Simulation summary

Within MACE-MPA-0 (machine-learned potential), Ni$_{11}$Si$_5$ (space group Pm$\bar{3}$m) (remark: without LO-TO splitting) is found to have a highest Γ-point phonon frequency of 365 cm^-1. Within rVV10, C$_{16}$H$_{12}$N$_8$Se$_2$ (space group P$\bar{1}$) (remark: without LO-TO splitting) is found to have a highest Γ-point phonon frequency of 3141 cm^-1.